Simulation summary

formula & space group & case & functional & remark & result \\
\hline
MoNbS$_2$Se$_2$ & P3m1, No. 156 & neutral vacant Se site (VSe) (next to 3 Mo), 24 atoms per supercell, pure elements as reference & PBE+D3(BJ) & - & formation energy 3.27 eV \\
Ga$_5$CoY & P4/mmm, No. 123 & - & DFT (PBE) & - & density of states within about 0.4 eV of the Fermi level 0.340 states/eV per atom \\
ZrPtSi2 & Pmma & - & DFT-LDA & - & lattice constant a 7.335 Å; lattice constant b 3.636 Å; lattice constant c 4.762 Å; density 8.955 g/cm³; mean distance to the nearest neighbour 2.552 Å; mean distance from Si to its 8 nearest neighbours 2.639 Å \\
MoSeTe & P$\bar{3}$m1, No. 164 & nanosheet, 2-layer-thick film & GLLB-SC & - & hole mass (harmonic mean over directions) 0.770 m_e \\
SnPb3F8 & Pm-3m & - & WC & - & electron effective mass 0.67 m_e \\
ZrTiN2 & R-3m & neutral Zr vacancy, 32-atom cell, from the pure elements & MACE-MPA-0 (machine-learned potential) & - & formation energy 3.17 eV \\
zincblende BP & F$\bar{4}$3m, No. 216 & (110) slab, film 6.4 angstroms in thickness & DFT (PBE) & - & electron affinity 5.13 eV \\
Al$_3$Ga$_2$In$_4$Sb$_3$As$_6$ & Cm, No. 8 & - & PET-OMAD-S (machine-learned potential) & - & volume 27.1 Å³/atom \\
Hg$_3$CdTe$_4$ & P$\bar{4}$3m, No. 215 & - & DFT-LDA & doubtful & shear modulus (Hill average) 12.07 GPa; Young's modulus (Hill average) 33.38 GPa; Poisson's ratio (Hill average) 0.383; longitudinal speed of sound in a polycrystal 2.873 km/s; transverse speed of sound in a polycrystal 1.253 km/s; elastic Debye temperature 131.3 K \\
B1 ThAs & - & - & SCAN & - & calculated band gap 0.00 eV \\
In4Se3S & Pm & sheet, 1 layer & r²SCAN+rVV10 & doubtful & hole mass (harmonic mean over directions) 3.062 m_e \\
SnNbTi$_2$S$_8$ & P$\bar{1}$, No. 2 & - & DFT-LDA & doubtful: it includes the strain energy of another functional's geometry & energy of mixing from TiSnS4 and TiNbS4 in the C2/m structure 33.43 meV/atom \\